Calculated properties

We ran HSEsol on a film with its surfaces parallel to the (100) planes of Rb2NbO3F (about 10 Å thick, with cesium in place of the outermost rubidium) and found that its CBM depth below vacuum is 2.82 eV.